At the transition-state theory on rev-vdW-DF2//r2SCAN+rVV10 level, the reaction Si-H* + Si2Cl6 → Si-Si(SiCl3)Cl2* + HCl (ligand exchange on a hydrogen-ended surface; SiCl3 = trichlorosilyl) on H-terminated Si(110) (one H per surface Si atom) (slab area 1.25 nm² per cell) (remark: not checked against measurements) shows a log10(kf/s⁻¹) at 300 °C starting from the adsorbed pre-reaction complex of -7.1 and a log10(kf/s⁻¹) at 400 °C starting from the adsorbed pre-reaction complex of -4.1.
According to transition-state theory on HSE06-D3(BJ)//r2SCAN+rVV10 with a ωB97M-V cluster correction, the reaction N-AlMe(NH2)* + NH3 → N-Al(NH2)2* + CH4 (co-reactant's ligand exchange; following N-H* + AlMe3 → N-AlMe2* + CH4 and then N-AlMe2* + NH3 → N-AlMe(NH2)* + CH4; the grafted Al is bonded to one N and two NH2 of the surface) on β-Si3N4(0001) with 6.0 NH2 and 6.0 NH per nm² (1.50 nm² cell) (remark: r2SCAN+rVV10 missed its lab check on barriers) has a log10(kf/s⁻¹) at 300 °C starting from the adsorbed pre-reaction complex of -3.2 and a log10(kf/s⁻¹) at 400 °C starting from the adsorbed pre-reaction complex of -1.0.
According to transition-state theory on r2SCAN+rVV10, the reaction O-SnBr3* + H2O → O-SnBr2(OH)* + HBr (co-reactant's ligand exchange; following O-H* + SnBr4 → O-SnBr3* + HBr; the grafted Sn is bonded to one O of the surface) on low-cristobalite SiO₂(101) carrying 4.9 single (Q³) SiOH groups per 100 Å² (slab area 1.63 nm² per cell) (remark: this method missed its lab check on barriers; the products lie above the transition state) has a log10(kf/s⁻¹) at 400 °C starting from the adsorbed pre-reaction complex of 4.5.
According to transition-state theory on r2SCAN+rVV10, the reaction GeH3* → GeH2* + H* (decomposition of an adsorbed fragment; the group's H moves to a surface Ge atom that is three or more bonds from its site, and its Ge atom bonds to a surface Ge atom that is two bonds from its site) at the two atoms of one dimer (Ge-GeH3 and Ge-H) on otherwise adsorbate-free Si(001)-(2×1) capped by one monolayer of Ge (periodic surface cell, 2.36 nm²) (remark: this method missed its lab check on barriers; a state with two lone dangling bonds may have a lower, spin-polarized form) has a log k (base 10, s⁻¹), 400 °C of 5.1, a log k (base 10, s⁻¹), 600 °C of 6.7, a log k (base 10, s⁻¹), 800 °C of 7.7 and a log k (base 10, s⁻¹), 1000 °C of 8.4.
According to transition-state theory on rev-vdW-DF2//r2SCAN+rVV10, the etch step (*Ge)2(*GeH)GeH + HCl(g) → (*Ge)2GeHCl + *GeH2 (HCl breaking the Ge-Ge dimer bond) on H-terminated Ge(100)-(2×1) (one H per dimer atom) (supercell cross-section 1.28 nm²) (remark: r2SCAN+rVV10 missed its lab check on barriers; a lower path may exist) has a log₁₀[k(25 °C)/s⁻¹] for reaction from the adsorbed complex of -8.4 and a log₁₀[k(250 °C)/s⁻¹] for reaction from the adsorbed complex of 0.4.